HfO2, recoiling O atom, monoclinic baddeleyite structure, axes a < b < c, β = 99°, bonded to 4 Hf, 192-atom cell at 0 K, kicked about 3° off [100], 61° from pointing at a bonded neighbour, on a line that passes 1.1 Å from the O atom 2.8 Å ahead, one trajectory after a recoil of 42.8 eV by r2SCAN molecular dynamics => instantaneous KE of the primary recoil (t = 2.48 fs) 41.35 eV, instantaneous KE of the primary recoil (t = 3.97 fs) 39.39 eV, instantaneous KE of the primary recoil (t = 5.49 fs) 36.59 eV, instantaneous KE of the primary recoil (t = 8.14 fs) 31.05 eV, instantaneous KE of the primary recoil (t = 12.19 fs) 26.70 eV, instantaneous KE of the primary recoil (t = 18.66 fs) 20.55 eV
saddle point for acidic hydrolysis of the Mo-O bond in MoO₂(OH)-OMoO₂OH, a cluster model of MoO₃, by H₃O⁺ in water, 2 further explicit waters, etchant at 1 mol/L, hydrolysis; at this point: Mo-O breaks and H transfer by ωB97M-V/SMD//B3LYP-D4 => Mo–O(leaving group) Wiberg bond index 0.25, partial charge on the central Mo from IAO population analysis 1.94 e, net atomic charge of the leaving O from IAO population analysis -0.67 e
ZnS(110) (B3 structure) with a partially dissociated H₂S layer (1:1 with surface Zn, one-third present as SH + H), band of the S-H stretch of weakly hydrogen-bonded SH2 bonded to Zn (the 3rd highest in wavenumber of 3 such; 2 modes per cell) at the reacting site before the step S-H* + SiMe3(NMe2) → S-SiMe3* + HNMe2, 1.2 nm² per periodic cell by rev-vdW-DF2 => harmonic freq. (intensity-weighted avg.) 2232 cm-1
hexagonal La2O3 [P-3m1], F on O's site next to Ge on La's site, charge +1, spin 1/2, on the O site with 6 La at a mean 2.73 Å, about Cs symmetry, nucleus: La with 6 O at 2.33 to 2.69 Å and 1 F at 2.69 Å, 3.97 Å from the atom with the most spin, mean of 2 alike by PBEsol on HSE06 geometries (remark: this charge is never the stable one) => Voronoi spin population of the atom 0.008 electrons
gaseous ZnMeCl, name: chloro(methyl)zinc by G0W0@ωB97X-D3(BJ)//ωB97X-D3(BJ) (remark: not checked against measurements) => binding energy of occupied level 8 counted down from the HOMO, degenerate levels counted once 24.2 eV
Ho-substituted polar orthorhombic HfO₂ with Ho on 12.5% of cation sites and 3.12% of the O sites vacant to compensate it, fully relaxed, one Hf₂₈Ho₄O₆₂ special quasirandom structure (SQS), single-domain, x_1 along the long axis and x_3 along P, with P referenced to fluorite by r2SCAN+rVV10 (remark: not checked against measurements) => stiffness coefficient C11 348 GPa, stiffness coefficient C22 388 GPa, stiffness coefficient C33 391 GPa, stiffness coefficient C23 134 GPa, stiffness coefficient C13 117 GPa, stiffness coefficient C12 151 GPa
beta-SiC, zinc atom occupying a silicon lattice site (Zn(Si)), 3C polytype, charge +1, spin 3/2, about Td symmetry, nucleus: C with 4 Si at 1.89 Å, 2.95 Å from the atom with the most spin, mean of 12 alike by HSE06 => principal ¹³C hyperfine coupling constant of smallest magnitude 1.24 MHz, ¹³C hyperfine tensor eigenvalue with the second-largest absolute value 1.33 MHz, A(¹³C) principal value (largest in magnitude) 7.08 MHz, core polarisation term of the ¹³C isotropic HFCC -2.09 MHz
amorphous In-Ga-Zn oxide (In:Ga:Zn = 2:3:1), Ga atom (bonded to 4 O; 3.22 Å from the defect) at an O vacancy holding two H (charge 0; as two H on metals; the missing O was bonded to 1 In and 2 Ga; nearest metals Ga at 2.0 Å, In at 2.1 Å, Ga at 2.5 Å, In at 3.0 Å and Ga at 3.4 Å) by HSE06 on r2SCAN geometries (remark: such values missed their lab check; a learned potential made the glass) => ⁷¹Ga quadrupolar coupling constant C_Q -20.8 MHz
single manganese atom on the (111) face of platinum by PBEsol (remark: the same calculation in r2SCAN+rVV10 missed its lab check on barriers) => hopping barrier along the easiest diffusion direction 0.157 eV
ZnO, tin–hydrogen defect pair (Sn(Zn)–Hᵢ), total magnetization (μB): 1 for q = +2, 0 for q = +1 by HISS (remark: one charge is never the lowest (negative U); the pair isn't bound at some charges; this method missed its lab check) => ε(+/2+) − E_v 1.45 eV, E_c − ε(+/2+) 2.01 eV
fluorinated anatase TiO2(101), with 5.2 terminal F and 5.2 bridging F per nm², Si atom (in H2ISi; bonded to 2 H and I, and to F of the surface) of reacted SiH2I2 (split into FH2ISi (with F from the slab, with no bond to the surface) and I (on Ti)), coverage 0.86 per nm² by r2SCAN ΔSCF on r2SCAN+rVV10 geometries (remark: not checked against measurements; other products may be lower) => Si 2p3/2 binding energy minus that of Si coordinated by 2 H and 2 I in gas-phase SiH₂I₂ 0.06 eV, initial-state term of the Si 2p3/2 BE shift against Si with bonds to 2 H and 2 I in SiH₂I₂ vapour 0.42 eV, ΔBE_final(Si 2p3/2) (screening term, vs Si bonded to 2 H and 2 I in gas-phase SiH₂I₂) -0.36 eV
heavily Si-doped InAlP₂ (P-4m2) with 3.12% substitution on the Al sublattice (3.4×10²⁰ cm⁻³), ordered alloy, periodically repeated neutral dopants, lattice constants fixed at the undoped r2SCAN values, no SOC by TASK on r2SCAN geometries (remark: the same calculation in HSE06 missed its lab check) => optical effective mass of the undoped host in the rigid-band approximation at the same electron concentration 0.504 m₀, unscreened plasma energy of the undoped host in the rigid-band approximation at the same electron concentration 0.965 eV
Pt2Al3 [P-3m1], free-standing 3.11 nm thick (0001) film, 30 atomic layers, both faces Al-terminated and cut 0.97 Å above the next Pt layer by RPBE on rescaled r2SCAN geometries => electronic density of states at the Fermi energy, N(E_F) 0.202 states/(eV atom)
amorphous InGaZnO_x (In/Ga/Zn molar ratio 2/1/2), H atom (of a hydroxyl; nearest O at 1.025 and 1.49 Å; its O has Ga at 1.99 Å (which has 4 O), In at 2.25 Å (5 O), In at 2.30 Å (6 O)) at interstitial H (charge -1; as a hydroxyl; nearest metals In at 2.6 Å, In at 2.7 Å, Ga at 2.7 Å, In at 2.8 Å and In at 3.0 Å) by HSE06 on r2SCAN geometries (remark: such values missed their lab check, which had only other elements; a learned potential made the glass; it may ionize in a larger cell; metals trap two of the electrons, and in HSE06 such forms are almost never as stable as charge +1; includes a lasting rearrangement of the glass) => electric quadrupole coupling constant C_Q of the ²H nucleus 0.141 MHz, quadrupolar asymmetry 0.12
interstitial hydrogen near the interface between HfO₂ and Ge(001), 0.4 Å into the Ge from interface 2, the lower (001) face of Ge against HfO2, bonded to 1 O at charge +1, bonded to 1 O at charge -1 by r²SCAN (remark: one site in one model; shallow levels aren't counted; its depth differs with its charge) => charge state of lowest formation energy over the whole Ge band gap 1 e
HCOOH* dissociation into HCO* and OH* on Ru(0001) with 4.9 preadsorbed C₂H₅ per nm², slab cell with a surface area of 1.02 nm² by harmonic transition-state theory on RPBE//rev-vdW-DF2 (remark: the layer has a lower arrangement that the search missed; the search may have missed a lower arrangement of the layer; the reactant is unbound in this method, so this means little) => lg(k_fwd/s⁻¹) at 200 °C 4.6, lg(k_fwd/s⁻¹) at 300 °C 6.0, lg(k_fwd/s⁻¹) at 400 °C 6.9
GaN(0001) after 5.7 HF per nm² adsorb on a surface having three Ga–OH and one Ga–H₂O per four top-layer Ga atoms, removal of one surface atom as NH3(g), 1.05 nm² slab cell by rev-vdW-DF2//r2SCAN+rVV10 (remark: not checked against measurements; a rebuilt layer, which a real surface needn't reach; an upper bound; the polar slab has an unscreened field; the starting surface has a lower form) => energy required for removal at the least strongly held site found, any ligands being taken from the surface 1.25 eV
the aqueous cleavage of the Si-O bond of SiF-O at a bridgehead of the cage Si(OSiH2O)3SiH (a cluster model of SiO2) by HF, 3 further explicit waters, etchant at 1 mol/L, associative path by ωB97M-V/SMD//B3LYP-D4 (remark: this method missed its lab check) => relative Gibbs energy of the pre-reactive complex (25 °C, separated reactants as zero) 34.1 kJ mol⁻¹, relative Gibbs energy of TS1 (Si-F bond forming and H transfer, 25 °C, separated reactants taken as zero) 55.7 kJ mol⁻¹, free energy of intermediate 1 (adduct) at 25 °C with respect to the separated reactants 36.3 kJ mol⁻¹, relative free energy at 25 °C of the adduct formed as the second intermediate, with the sum of the isolated reactants set to zero 38.2 kJ mol⁻¹, ΔG‡ for Si-O bond cleavage via TS3 measured from the separated reactants at 25 °C 39.0 kJ mol⁻¹, free energy of the product complex with respect to the isolated reactants at 25 °C 11.3 kJ mol⁻¹
reaction SiHCl₃* → SiHCl₂* + Cl* on Co/Si-terminated CoSi(100) precovered with 1.9 (Cp) per nm², slab cell with a surface area of 1.56 nm² by harmonic transition-state theory on optB88-vdW//rev-vdW-DF2 (remark: the same calculation in rev-vdW-DF2 missed its lab check on clean surfaces' barriers; DFT didn't follow the whole path) => lg(k_fwd/s⁻¹) at 200 °C 8.9, lg(k_fwd/s⁻¹) at 300 °C 9.5, lg(k_fwd/s⁻¹) at 400 °C 9.9, common logarithm of the rate constant of the back reaction in s⁻¹ per site, at 300 °C and unit coverages -0.9
monoclinic HfO₂(010) slab contacted on both sides by TiN(001), added C atom (bonded to 5 Ti at 2.04 to 2.16 Å; in the electrode's outer plane) at C on N's site (in the electrode's outer plane) in a stack by r²SCAN (remark: one small model of the interface; the stack has a lower, rebuilt form) => ground-state net Bader charge on the carbon atom -1.79 e
Si(110) with adsorbed H covering the rest of the surface, band of the Si-H stretch of SiH bonded to three Si (2 modes per cell) beside the reacting site before the step PH3(g) → PH2* + H* (at two bonded surface atoms (bare Ge and bare Ge)), 1.3 nm² per periodic cell by PBEsol => harmonic freq. (intensity-weighted avg.) 2078 cm-1
gaseous CoCp(py)⁺, quartet, cation of: (cyclopentadienyl)(pyridine)cobalt by B2GP-PLYP-D3(BJ)//ωB97X-D3(BJ) (remark: the doublet is spin-contaminated, so the true gap may differ much) => doublet-state electronic energy with respect to the quartet state 0.64 eV
the gas-phase addition MoO2Cl2 + HCOOH → MoO(HCOO)(OH)Cl2 by ωB97X-D3(BJ) => Hirshfeld charge of Mo in the first reactant 0.89 e, r(H-O) for the reacting bond of reactant 2 0.97 Å, Mayer bond order of the second reactant's reacting hydrogen–oxygen bond 0.95
CdTe, fluorine atom occupying a tellurium lattice site (F(Te)), charge +1, C2v symmetry, local vibrational mode: the 2nd highest of 2 by r²SCAN => harmonic frequency 208 cm-1, harmonic vibrational frequency (64-site supercell, single k-point) 211 cm-1
N(CH₃)₂ adsorbed on the Al-terminated Al₃Ta(110) surface pre-covered by 8.6 O nm⁻², slab cell with a surface area of 1.4 nm² by rev-vdW-DF2 (remark: the surface itself rearranges; the layer rearranges into a lower form than its reference; the search may have missed a lower arrangement of the layer) => total net Bader charge summed over the adsorbate atoms -0.83 e, change in surface work function after adsorption -0.38 eV, upper end of the adsorbate's harmonic vibrational spectrum 3059 cm-1
rhombohedral BaTiO3 [R3m], Bi on Ba's site by HSE06 => full width at half maximum of the emission band at 300 K for hole capture at charge 0 0.67 eV
alpha-quartz SiO₂, hafnium–copper defect pair (Hf(Si)–Cuᵢ), charge +2, spin 1/2, about C1 symmetry, nucleus: Cu with 4 O at 1.89 to 2.24 Å, part of the defect and with the most spin by PBEsol on HSE06 geometries => Voronoi spin population of the atom 0.605 electrons
single magnesium atom on the (110) face of aluminum by r2SCAN+rVV10 => shortest distance to an Al atom at the most stable adsorption site 2.87 Å, z_ad − z_top(clean) at the lowest-energy site 1.65 Å, size of the adatom's Hirshfeld spin moment at its lowest-energy binding site 0.00 Bohr magnetons
splitting of chemisorbed SiHI₂ into adsorbed SiI₂ and a hydrogen adatom on Si-terminated Mo₅Si₃(110) by harmonic transition-state theory on rev-vdW-DF2 (remark: this method missed its lab check on barriers) => lg(k_fwd/s⁻¹) at 200 °C 6.6, lg(k_fwd/s⁻¹) at 300 °C 7.8, lg(k_fwd/s⁻¹) at 400 °C 8.6, common logarithm of the rate constant of the back reaction in s⁻¹ per site, at 300 °C and unit coverages 5.9
the gas-phase oxygen transfer MoBr4 + N2O → MoOBr4 + N2 by transition-state theory with Eckart tunneling on ωB97M-V//ωB97X-D3(BJ) (remark: this method missed its lab check on rates; spin-contaminated; needs a change of spin, so may be far slower; a path in another spin may be far faster; a far lower saddle may exist) => log10 of the high-pressure rate constant k_∞ (cm³ molecule⁻¹ s⁻¹) on the singlet potential energy surface at T = 100 °C -34.3, log10 of the high-pressure rate constant k_∞ (cm³ molecule⁻¹ s⁻¹) on the singlet potential energy surface at T = 200 °C -29.9, log10 of the high-pressure rate constant k_∞ (cm³ molecule⁻¹ s⁻¹) on the singlet potential energy surface at T = 300 °C -26.9, log10 of the high-pressure rate constant k_∞ (cm³ molecule⁻¹ s⁻¹) on the singlet potential energy surface at T = 400 °C -24.8
ceria (CeO2) [Fm-3m], copper incorporated on the cerium sublattice by HSE06 (remark: less sure for a partly filled d or f shell; r2SCAN misplaces the host's 4f levels; a charge may not be stable; a lower state may be missing; the host's gap may be too narrow; this method missed its lab check) => ε(3−/2−) − E_v 3.61 eV, E_c − ε(3−/2−) 0.01 eV
reactant-side complex (gas-phase ligand exchange, WHF₅ + BH₃ → WH₂F₄ + BH₂F), singlet state by r2SCAN-D4//ωB97X-D3(BJ) (remark: not checked against measurements) => enthalpy relative to the separated reactants at 298 K -128.8 kJ mol⁻¹